Calculated properties

- *SiHF2 → *SiF2 + *H over Mo(110): harmonic transition-state theory on r²SCAN+rVV10//rev-vdW-DF2 (remark: the same calculation in rev-vdW-DF2 missed its lab check on barriers) log10 k_f(200 °C) in s⁻¹ 12.8, log10 k_f(300 °C) in s⁻¹ 12.9, log10 k_f(400 °C) in s⁻¹ 13.0, log10 of the reverse rate constant in s⁻¹ at 300 °C, per site at unit coverages 11.4
- gas-phase ion-pair formation e⁻ + Hf(NMe2)3(OiPr) → Hf(NMe2)2(OiPr)⁺ + NMe2⁻ + e⁻: r²SCAN-D4//ωB97X-D3(BJ) (remark: not checked against measurements) minimum energy thermochemically required for the reaction at 0 K 8.82 eV
- single oxygen vacancy with 2 extra H near the amorphous SiO2/amorphous InGaZnO4 heterointerface (model 2), distance from interface 2 into the amorphous SiO2: 1.8 Å: HSE06 (remark: one site in one model) net spin magnetic moment in charge state 0 0.00 μ_B
- interstitial H at the coherent interface of C54 TiSi2(001) with O-terminated α-quartz SiO2(0001), most stable site, one solute atom per 0.59 nm², matched at 1:1 surface cells, rotated by 0.1°, SiO2 strained by -2.9% and -3.4%, with a the shortest axis and c the longest: r²SCAN (remark: an idealized interface, with no sites tried inside the SiO2) nearest Si neighbor distance of the H solute 1.51 Å, Voronoi volume of the H solute 15.9 Å³
- wurtzite AlN:La with 16.7% cation substitution and La columns running along the c axis, relaxed lattice, Al40La8N48 simulation cell: LDA (remark: the same calculation in r2SCAN+rVV10 missed its lab check) thickness-mode electromechanical coupling coefficient kt² 2.7 %
- peroxide center from intrinsic hole trapping (q = +2) in InGaZnO4 quenched to the amorphous state at 270 K/ps, on atoms within a few Å of an O site at the top of the valence band, originally bonded to Zn at 1.84 Å, Ga at 1.89 Å, Zn at 1.92 Å: r²SCAN (remark: a learned potential made the glass; not checked against measurements, and a related check on crystals missed; a single hole may be bound too weakly; one site in one model; the holes would rather be in the valence band) (+2/+1) thermodynamic transition level below the conduction band edge 1.58 eV, (+2/+1) thermodynamic transition level above the valence band edge -0.17 eV
- one Ni adatom on free-standing monolayer h-BN with a tetravacancy (one N and its three neighbours removed) with O substituted at all 6 rim sites, at the relaxed adatom position: r²SCAN+rVV10 (remark: this method missed its lab check) vertical distance from the sheet midplane 1.52 Å
- gaseous GaF3(PMe3), name: trifluoro(trimethylphosphine)gallium: binary-encounter-Bethe (BEB) theory on Hartree-Fock orbitals with an ωB97M-V threshold (remark: not checked against measurements) maximum total ionisation cross section by electron impact 15.7 Å², electron energy E_max at peak ionization cross section 93 eV
- reaction 2 Ru(chd)(CO)3(g) + 9 SiH2Cl2(g) → Ru2Si3(s) + 2 C6H6(g) + 6 SiHCl3(g) + 6 CO(g) + 8 H2(g), chd: 1,3-cyclohexadiene: ωB97M-V with measured sublimation enthalpies and rev-vdW-DF2's formation energy of the solid (remark: this method missed its lab check) reaction enthalpy ΔH at T = 298 K -1.65 eV
- reaction Ru(C6H6)(chd)* + O* → Ru(cyclo[CH2CHCHCHCHCH])(C6H6)* + OH* on Ru(0001), chd: 1,3-cyclohexadiene: harmonic transition-state theory on r²SCAN+rVV10//rev-vdW-DF2 (remark: the same calculation in rev-vdW-DF2 missed its lab check on barriers) lg(k_f/s⁻¹) at 200 °C, site-normalised, unit coverages -9.8, lg(k_f/s⁻¹) at 300 °C, site-normalised, unit coverages -5.8, lg(k_f/s⁻¹) at 400 °C, site-normalised, unit coverages -3.0, log10 of the reverse rate constant in s⁻¹ at 300 °C, per site at unit coverages -24.1
- intermediate in the gas-phase ligand-exchange reaction RhCl(CO)2 + SiH2Cl2 → RhH(CO)2 + SiHCl3, singlet, with only the breaking Rh–Cl and forming Rh–H bonds present among the reacting bonds: ωB97X-D3(BJ) entropy difference ΔS vs. free reactants (298 K, 1 bar) -174.9 J/(mol K), Rh···Si separation in the additional bonding contact between the reactants 2.27 Å, MBO of the extra Rh–Si bond between the two reactants 1.01, Hirshfeld group charge Q of the atoms originating from the first reactant 0.11 e
- antiparallel bilayer of CdI2-type ZnCl2 on H-MoTe2 in AbA CbA stacking, atomic planes listed from the bottom, A/B/C for anions, layers strained to share one in-plane unit cell: optB86b-vdW (remark: not checked against measurements; sensitive to the choice of valence shells) total energy relative to the AbA BaC configuration 6.59 meV per unit cell, interlayer spacing d (between the facing atomic planes) 3.410 Å
- the reaction Si2H6* → SiH3SiH2* + H* on Sc/Si-terminated ScSi(010) (axes c < a < b): RPBE//rev-vdW-DF2 (remark: not checked against measurements) energy change of the surface reaction, each species adsorbed on its own -0.38 eV
- zinc blende InP in F-43m, Zr at the In position: DD-RSH-CAM (remark: a further charge may be stable; this method missed its lab check) most positive stable charge state 1 e, lowest thermodynamically stable charge state 0.00 e
- Br2 on the fully Si–H terminated Si(111) surface, coverage 0.87 per nm², reacted: split into 2 × Br (on Si), 1 Br-Br bond opened: rev-vdW-DF2//r²SCAN+rVV10 (remark: not checked against measurements; other products may be lower) reactive adsorption energy from the gas (negative if exothermic) -1.75 eV
- gas-phase ion-pair formation e⁻ + GaMe2(iPr) → GaMe2⁺ + iPr⁻ + e⁻: ωB97M-V//ωB97X-D3(BJ) (remark: not checked against measurements) minimum energy thermochemically required for the reaction at 0 K 8.99 eV
- amorphous In-Zn oxide (In:Zn = 1:3), Zn atom (bonded to 4 O; 2.79 Å from the defect) at interstitial H (charge +1; as a hydroxyl; nearest metals Zn at 2.3 Å, Zn at 2.4 Å, Zn at 2.5 Å, Zn at 2.6 Å and Zn at 2.7 Å): HSE06 on r²SCAN geometries (remark: such values missed their lab check; a learned potential made the glass) C_Q(⁶⁷Zn) 15.1 MHz
- gas-phase reaction Al(CH3)F2 → Al(CH3)F + F: r²SCAN+rVV10//PBE0-D3(BJ) (remark: not checked against measurements) reaction enthalpy at 298 K 652.2 kJ mol⁻¹
- amorphous In-Ga-Zn oxide (In:Ga:Zn = 1:1:2), In atom (with a share of the trapped electrons; neighbours O at 2.17, 2.18 and 2.28 Å; nearest metal Zn at 2.75 Å; 3.66 Å from the defect) at interstitial H (charge -1; as a hydroxyl; nearest metals Zn at 2.5 Å, Zn at 2.5 Å, Zn at 2.6 Å, Ga at 2.7 Å and In at 2.8 Å): HSE06 on r²SCAN geometries (remark: such values missed their lab check, which had only other elements; a learned potential made the glass; metals trap two of the electrons, and in HSE06 such forms are almost never as stable as charge +1; includes a lasting rearrangement of the glass) C_Q(¹¹⁵In) -407 MHz, asymmetry parameter η of the electric field gradient tensor 0.38
- the gas-phase reaction BCl(OiPr)2 → BCl(OiPr) + OiPr: a collision-limit estimate on CCSD(T)//PBE0-D3(BJ) (remark: not checked against measurements) maximum possible log10 k∞ at 200 °C, k∞ in s⁻¹ -42.4, maximum possible log10 k∞ at 300 °C, k∞ in s⁻¹ -31.4, maximum possible log10 k∞ at 400 °C, k∞ in s⁻¹ -23.7
- hcp Ti, Mo at a substitutional site: RPBE (remark: the same calculation in PBEsol missed its lab check) algebraically smallest eigenvalue of P_ij, the elastic dipole tensor (positive if the crystal expands) -4.8 eV, median of the three elastic dipole tensor eigenvalues (positive when the crystal tends to expand) -1.9 eV, maximum eigenvalue of the elastic dipole tensor P_ij (positive = expansive) 2.0 eV
- bare NiAl(110), surface Al atom (bonded to 6 Ni and 3 Al, and to Cl of the adsorbate; 0.1 Å above the adsorbate-free surface's top heavy atom; one of 4 alike) beside intact adsorbed HfCl4, coverage 1.08 per nm²: RPBE ΔSCF on r²SCAN+rVV10 geometries (remark: its lab check passed, but had no case like this; its calibration, in a metal, may not carry over) aluminum 2p3/2 electron binding energy below the Fermi level after calibration against a single experimental peak 72.80 eV
- w-AlN, Li at the Al position adjacent to B at the Al position, most stable configuration of each charge state: DD-r²SCAN (remark: not checked against measurements) relaxation volume in charge state -2 with the Fermi level at the valence band maximum -5.9 Å³, relaxation volume ΔV_rel of the -2 charge state, Fermi energy at the conduction band edge -19.9 Å³, slope of defect formation energy vs. (001) biaxial tensile strain, charge state -2, Fermi level at VBM -132 meV/%, strain derivative of the defect formation energy for uniaxial stress along [100] (tensile strain positive), charge state -2, E_F at the VBM, minimum over defect orientations -72 meV/%, strain coefficient of the formation energy (tension positive) for uniaxial loading along [100] with free lateral relaxation, most positive over orientations, charge -2, Fermi level at E_V -28 meV/%
- *CH3CHCH2 → *CH3CHCH + *H over Ni(111): harmonic transition-state theory on r²SCAN+rVV10//rev-vdW-DF2 (remark: the same calculation in rev-vdW-DF2 missed its lab check on barriers) log10 k_f(200 °C) in s⁻¹ 8.2, log10 k_f(300 °C) in s⁻¹ 9.1, log10 k_f(400 °C) in s⁻¹ 9.7, log10 of the reverse rate constant in s⁻¹ at 300 °C, per site at unit coverages 8.1, log10 of the reactive sticking coefficient at 300 °C 0.0